| Compound | Symmetry | Case | Method | Computed E_gap [eV] | measured |
|---|---|---|---|---|---|
| cubic perovskite YAlO3 | - | - | HSE06@PBE | 4.7 | - |
| In3TeSeS | Cm, no. 8 | - | hybrid DFT (HSE06) | 1.0 | - |
| β-Si3N4 | - | (0001) facet, thickness t = 4.4 Å | hybrid DFT (HSE06) | 2.5 | bulk Si3N4 (amorphous): band gap = 5.0 eV (298 K) |
| Al2AsSb | R3m, no. 160 | (11-20) facet, thickness t = 10.5 Å | DFT (r2SCAN) | 0.8 | - |